ordered Sc2Te0.75Se2.25 (C2) was studied in r2SCAN, where its theoretical energy gap equals 0.76 eV. Within PBEsol, CuSi (F-43m) is found to have a mean atomic volume of 18.1 Å3/atom. Within MS2, NbOBrI2 (C2/m) is found to have a theoretical minimum direct energy gap of 0.891 eV. GaHfZr2N4 (P2/m) was studied in SevenNet-l3i5 (machine-learned potential), where its G_Hill equals 95.30 GPa, its Hill-averaged Young's modulus equals 252.6 GPa, its Poisson's ratio (Hill) equals 0.326, its polycrystalline longitudinal elastic wave velocity vl equals 6.546 km s⁻¹, its vt (polycrystal) equals 3.330 km s⁻¹ and its θD from elastic constants equals 488.6 K. Within GFN1-xTB (tight binding), SnPb3Se3Te (Amm2) (-3% biaxial strain in the (001) plane) is found to have a mean atomic volume of 25.1 Å3/atom. AsFCl2 (Cm) was studied in r2SCAN+D3(BJ) (remark: doubtful: it relaxed to a cell whose proportions differ from the given one's by over 8%), where its lowest zone-centre optic mode frequency (negative when imaginary) equals 58.25 cm^-1. Within LDA, InScTi6N2 (P4/mmm) (remark: doubtful: the average over energy may be far from the value at the Fermi level itself, and can even change the other way) is found to have a density of states within about 0.2 eV of the Fermi energy of 0.952 states/eV per atom. Within r2SCAN, Cr3Ta3C2N4 (P3m1) is found to have a D_calc of 10.77 g/cm^3, an average distance from each atom to its closest neighbor of 2.106 Å, a unit-cell edge length a of 3.067 Å, a lattice parameter c of 14.74 Å and an average distance from the Ta site to its 6 nearest neighbors of 2.183 Å. WTi2Ge2 (P4/mbm) was studied in SOGGA, where its density of states within about 0.2 eV of the Fermi energy equals 0.380 states/eV per atom. CoVBaP2 (I-4m2) (at 6 GPa) was studied in r2SCAN, where its change in cell volume equals -6.365 %. Al2Si2O7 (P21/m) was studied in SevenNet-0 (machine-learned potential), where its lowest zone-centre optic mode frequency (negative when imaginary) equals 133.2 cm^-1. Within DD-r2SCANH, C3ClN (P21/m) (at 3 GPa) is found to have a theoretical minimum direct energy gap of 5.811 eV.